We ran r²SCAN+rVV10 on a top La atom (originally bonded to 8 Cl) carrying 2 PEt3 on LaCl$_{3}$ (10$\bar{1}$0) surface (1.96 nm² supercell) (remark: a state may be metastable) and found that its Bader charge of the La atom is 2.12 e, its total Bader charge of the ligands is 0.18 e, its outward displacement of the La atom is 0.79 Å, its length of the La atom's shortest bond to the surface is 2.91 Å and its number of the La atom's remaining bonds to the surface is 7.

When a lanthanum-for-magnesium substitution (La$_\text{Mg}$) in ordered Mg$_{0.75}$Cd$_{0.25}$Te [P$\bar{4}$3m] (ordered phase of the alloy) is calculated with r²SCAN+rVV10, the Bader charge of the La atom (defect charge +1) is 1.77 e.